{"formula": "ScAlO3", "sg": "No. 161", "xc": "r²SCAN", "density [g/cc]": 4.08, "ΔE vs. competing phases [meV per atom]": 54, "atomization energy per atom [eV per atom]": 6.76, "observed": "ScAlO3 (perovskite, Pnma): density 4.28 g/cm³"}
{"formula": "TiP-type HfAs", "xc": "r2SCAN+rVV10", "density [g/cc]": 10.75, "ΔE vs. competing phases [meV per atom]": -187, "atomization energy per atom [eV per atom]": 6.05, "DOS(EF) [per eV per atom]": 0.28}